Calculated properties

When YSi on AlAs(001) is calculated with r²SCAN with HSE06 band edges (remark: this method failed a lab check: a barrier's change between two contacts on one III–V crystal; this method failed a lab check: a barrier's change between two nitrides or other such compounds on Si or Ge), the Schottky barrier height for electrons is -0.0898 eV and the Schottky barrier height for holes is 2.08 eV. We ran r²SCAN+rVV10 on a ZrSi2 (010)/Nd2O2Te (103) junction, lattice match 4 and found that its shortest film–substrate distance is 2.11 Å and its interface dipole is 0.607 eV. We ran r²SCAN+rVV10 on a Ga7Te10 (01-12)/PbS (110) junction and found that its work of interfacial separation is 0.573 J/m2, its shortest film–substrate distance is 2.25 Å and its interface dipole is 1.10 eV. We ran r²SCAN+rVV10 on a BaAgP (10-10)/BaS (100) junction and found that its work of interfacial separation is 0.664 J/m2, its shortest film–substrate distance is 2.48 Å and its interface dipole is 0.863 eV.